Tb3Fe2Pd2Pb4 (Immm) | DFT (PBE) | formation energy -0.16 eV/atom
spinel cobalt(II) orthosilicate | DFT (PBE) | net magnetic moment μ 0.86 μB per atom
V2Se5 (I4/mmm), at 6 GPa | WC | calculated E_gap 0.00 eV
α-Zr (P63/mmc) | DFT (r2SCAN) (remark: doubtful) | average band velocity magnitude at EF 3.504 10⁵ m/s